DFT results

r2SCAN + a Boltzmann size-effect model run on Al8Mo3 in C2/m, (100) top surface, current along [010], single crystal with fully diffuse surfaces (remark: not checked against measurements; its bulk resistivity comes from a calculation that missed its lab check; it has a gap in HSE06, so may be no metal) finished: thin-film resistivity at 295 K and 5 nm thickness = 1390 uOhm cm, thin-film resistivity at 295 K and 10 nm thickness = 962 uOhm cm, thin-film resistivity at 295 K and 20 nm thickness = 702 uOhm cm